DFT results

Within DFT (r2SCAN), InRh$_{3}$Sn$_{2}$Y$_{3}$ [Amm2] is found to have an interband imaginary permittivity ε″ at 3 eV of 13 and an interband imaginary permittivity ε″ at 5 eV of 8.4.

Mg$_{2}$Pd$_{2}$Zn$_{3}$ [C2/m] was studied in DFT (r2SCAN), where its interband imaginary permittivity ε″ at 3 eV equals 6.9 and its interband imaginary permittivity ε″ at 5 eV equals 3.8.

Within DFT (r2SCAN), GeMgP [P$\bar{3}$m1] is found to have an interband imaginary permittivity ε″ at 0.5 eV of 3.3, an interband imaginary permittivity ε″ at 0.75 eV of 3.9, an interband imaginary permittivity ε″ at 1 eV of 6.5, an interband imaginary permittivity ε″ at 1.25 eV of 7.1, an interband imaginary permittivity ε″ at 1.5 eV of 5.8 and an interband imaginary permittivity ε″ at 2 eV of 2.1.

AlHfZn [P$\bar{6}$m2] was studied in DFT (r2SCAN), where its interband imaginary permittivity ε″ at 0.5 eV equals 20, its interband imaginary permittivity ε″ at 0.75 eV equals 19, its interband imaginary permittivity ε″ at 1 eV equals 22, its interband imaginary permittivity ε″ at 1.25 eV equals 24, its interband imaginary permittivity ε″ at 1.5 eV equals 21 and its interband imaginary permittivity ε″ at 2 eV equals 18.

Ti2MoAu2 [Cmmm] was studied in DFT (r2SCAN), where its interband imaginary permittivity ε″ at 0.5 eV equals 60, its interband imaginary permittivity ε″ at 0.75 eV equals 34, its interband imaginary permittivity ε″ at 1 eV equals 32, its interband imaginary permittivity ε″ at 1.25 eV equals 36, its interband imaginary permittivity ε″ at 1.5 eV equals 33 and its interband imaginary permittivity ε″ at 2 eV equals 33.

Within DFT (r2SCAN), FeGe$_{2}$RuSr [I$\bar{4}$m2] is found to have an interband imaginary permittivity ε″ at 3 eV of 14 and an interband imaginary permittivity ε″ at 5 eV of 6.2.

AlB$_{4}$Mo [Immm] was studied in DFT (r2SCAN), where its interband imaginary permittivity ε″ at 3 eV equals 11 and its interband imaginary permittivity ε″ at 5 eV equals 12.

BCuInIr$_{2}$ [P4/mmm] was studied in DFT (r2SCAN), where its interband imaginary permittivity ε″ at 3 eV equals 10 and its interband imaginary permittivity ε″ at 5 eV equals 8.6.

CGe$_{2}$Nb$_{4}$ [Pbam] was studied in DFT (r2SCAN), where its interband imaginary permittivity ε″ at 0.5 eV equals 47, its interband imaginary permittivity ε″ at 0.75 eV equals 33, its interband imaginary permittivity ε″ at 1 eV equals 29, its interband imaginary permittivity ε″ at 1.25 eV equals 27, its interband imaginary permittivity ε″ at 1.5 eV equals 25 and its interband imaginary permittivity ε″ at 2 eV equals 22.

B$_{4}$CoTa [P6/mmm] was studied in DFT (r2SCAN), where its interband imaginary permittivity ε″ at 0.5 eV equals 57, its interband imaginary permittivity ε″ at 0.75 eV equals 50, its interband imaginary permittivity ε″ at 1 eV equals 43, its interband imaginary permittivity ε″ at 1.25 eV equals 34, its interband imaginary permittivity ε″ at 1.5 eV equals 28 and its interband imaginary permittivity ε″ at 2 eV equals 21.

GeRhRuV [I$\bar{4}$m2] was studied in DFT (r2SCAN), where its interband imaginary permittivity ε″ at 3 eV equals 30 and its interband imaginary permittivity ε″ at 5 eV equals 10.

Ni$_{3}$Rh$_{2}$Y [Cmmm] was studied in DFT (r2SCAN), where its interband imaginary permittivity ε″ at 0.5 eV equals 99, its interband imaginary permittivity ε″ at 0.75 eV equals 75, its interband imaginary permittivity ε″ at 1 eV equals 60, its interband imaginary permittivity ε″ at 1.25 eV equals 38, its interband imaginary permittivity ε″ at 1.5 eV equals 31 and its interband imaginary permittivity ε″ at 2 eV equals 25.